{"compound": "Ca2PdZn", "space_group": "P21/m", "method": "DFT (r2SCAN)", "lightness (L*)": 85, "a* value": -5, "b* coordinate in CIELAB colour space": 10, "CIELAB chroma C*": 11}
{"compound": "HfPd6Sb (hafnium palladium antimonide)", "space_group": "P4/mmm, tetragonal", "method": "DFT (r2SCAN)", "lightness (L*)": 79, "a* value": 0.00, "b* coordinate in CIELAB colour space": -3, "CIELAB chroma C*": 3}